Calculated properties

| Compound | Space group | System | Method | Remark | Result |
|---|---|---|---|---|---|
| ZrVCN | P4/mmm | on the lattice of ZrNbCN | DFT-PBEsol | - | mean distance to the closest neighbouring atom 2.244 Å; mean bond length between the V site and its 6 nearest neighbours 2.253 Å |
| NaAuClI | Pmm2 | - | PBE+D3(BJ) | doubtful | mean distance to the closest neighbouring atom 2.669 Å |